Compound	System	Theory	Remark	Result
aqueous cleavage of the Ge-O bond of Ge(OH)3-OSiH3 (a cluster model of SiGe's oxide) by NH2OH (by its O)	with 3 extra explicit water molecules and 1 M etchant, via an associative route	PBE0-D3(BJ)/SMD//B3LYP-D4	this method missed its lab check; the change with temperature is unreliable	log10 of the Eyring rate per bond in s⁻¹ (80 °C, 1 mol/L of etchant) 2.6
aqueous cleavage of the Zn-O bond of Zn(OH)(H2O)2-OZn(OH)(H2O)2 (a cluster model of an oxide of In, Ga, Zn or Sn, such as IGZO or ITO) by Cl⁻	3 additional explicit water molecules, 1 M etchant, pathway in which the metal first binds the incoming group	r2SCAN-D4/SMD//B3LYP-D4	this method missed its lab check; the change with temperature is unreliable; the metal has fewer neighbors than in many solids, so may react far more easily than its film; the metal may hold too few waters; ωB97M-V's barriers on metals are below measured ones; forms with a further bridge, which can be much lower, were left out	log10 of the Eyring rate per bond in s⁻¹ (80 °C, 1 mol/L of etchant) 7.7
H3PO4-induced Si–N bond breaking in water at the SiH-NH vertex of a Si4(NH)6 cage that represents silicon nitride and carries H at its remaining vertices	3 extra explicit H2O, [etchant] = 1 M, direct route, no adduct	ωB97M-V/C-PCM//B3LYP-D4	this method missed its lab check; the change with temperature is unreliable; ωB97M-V's Si-N barriers are far below those from measured etch rates	log10 of the Eyring rate per bond in s⁻¹ (80 °C, 1 mol/L of etchant) 8.1; log10 of the Eyring rate per bond in s⁻¹ (160 °C, 1 mol/L of etchant) 6.9
Si-N bond breaking by HF(aq) in SiCN modeled as a Si(OH)3-N(CH3)2 cluster	with 3 extra explicit water molecules and 1 M etchant, via an associative route	LC-ωPBE-D3(BJ)/SMD//B3LYP-D4	this method missed its lab check; the change with temperature is unreliable; ωB97M-V's Si-N barriers are far below those from measured etch rates	log10 of the Eyring rate per bond in s⁻¹ (80 °C, 1 mol/L of etchant) 9.7
W–O bond breaking mediated by two HF in the WO3 model compound WO2(OH)-OWO2OH in water	3 more waters included explicitly, 1 mol dm⁻³ etchant with its components already associated, metal first takes up the new ligand	ωB97M-V/C-PCM//B3LYP-D4	this method missed its lab check; the change with temperature is unreliable; rough, as its top isn't a saddle; the metal has fewer neighbors than in many solids, so may react far more easily than its film; the metal may hold too few waters; ωB97M-V's barriers on metals are below measured ones; forms with a further bridge, which can be much lower, were left out	log10 of the Eyring rate per bond in s⁻¹ (80 °C, 1 mol/L of preassociated etchant) 5.8
aqueous hydrolysis of the Si-O bond of Si(OSiH3)2(NH2)-OSiH3 (SiON cluster model) assisted by H3PO4	with 3 extra explicit water molecules and 1 M etchant, via an associative route	LC-ωPBE-D3(BJ)/SMD//B3LYP-D4	this method missed its lab check; the change with temperature is unreliable	log10 of the Eyring rate per bond in s⁻¹ (80 °C, 1 mol/L of etchant) 7.0; log10 of the Eyring rate per bond in s⁻¹ (160 °C, 1 mol/L of etchant) 6.1
the aqueous cleavage of the Si-N bond of Si(NH2)3-NH2 (a cluster model of silicon nitride) by water (helped by acetic acid)	3 further explicit waters, etchant at 1 mol/L, associative path	PBE0-D3(BJ)/SMD//B3LYP-D4	this method missed its lab check; the change with temperature is unreliable; ωB97M-V's Si-N barriers are far below those from measured etch rates	log10 of the Eyring rate per bond in s⁻¹ (80 °C, 1 mol/L of etchant) 7.3
wet-chemical Si-H bond oxidation by aqueous PAA (peracetic acid) in a Si(SiH3)3-H cluster representing silicon	3 extra explicit waters, c(etchant) = 1 mol/L, oxidation in one step	ωB97M-V/C-PCM//B3LYP-D4	this method missed its lab check; the change with temperature is unreliable; B3LYP-D4 and ωB97M-V disagree, so the saddle may be misplaced; probably too high, as this functional overestimates saddles with a long O-O bond	log10 of the Eyring rate per bond in s⁻¹ (80 °C, 1 mol/L of etchant) -10.6
the aqueous cleavage of the Zr-O bond of Zr(OH)3-OZr(OH)3 (a cluster model of ZrO2) by water	3 further explicit waters, in pure water, hydrolysis	ωB97M-V/C-PCM//B3LYP-D4	this method missed its lab check; the change with temperature is unreliable; the metal has fewer neighbors than in many solids, so may react far more easily than its film; the metal may hold too few waters; ωB97M-V's barriers on metals are below measured ones; forms with a further bridge, which can be much lower, were left out	log10 of the Eyring rate per bond in s⁻¹ (80 °C, in pure water) 2.7; log10 of the Eyring rate per bond in s⁻¹ (160 °C, in pure water) 4.4
water-induced Si–Si backbond rupture in an aqueous medium at a Si(100) site modeled as Si(OH)F-Si on an edge of a Si10 cage with H termination	microsolvated by 3 additional waters, in pure water, direct adduct-free channel	ωB97M-V/C-PCM//B3LYP-D4	this method missed its lab check; the change with temperature is unreliable	log10 of the Eyring rate per bond in s⁻¹ (80 °C, in pure water) -1.4; log10 of the Eyring rate per bond in s⁻¹ (160 °C, in pure water) -0.4
Al–N bond rupture by aqueous HCl attack on the [Al(OH)3–NH2]⁻ cluster used to model AlN in alkali	3 more waters included explicitly, 1 mol dm⁻³ etchant with its components already associated, metal first takes up the new ligand	LC-ωPBE-D3(BJ)/SMD//B3LYP-D4	this method missed its lab check; the change with temperature is unreliable; the metal has fewer neighbors than in many solids, so may react far more easily than its film; the metal may hold too few waters; ωB97M-V's barriers on metals are below measured ones	log10 of the Eyring rate per bond in s⁻¹ (80 °C, 1 mol/L of preassociated etchant) 6.6
breaking of the Si–C bond in Si(CH2SiH3)2(OH)-CH2SiH3 (model cluster for SiC or SiCO) by aqueous HF	3 additional explicit water molecules, 1 M etchant, dissociative pathway	ωB97M-V/C-PCM//B3LYP-D4	this method missed its lab check; the change with temperature is unreliable	log10 of the Eyring rate per bond in s⁻¹ (80 °C, 1 mol/L of etchant) -11.5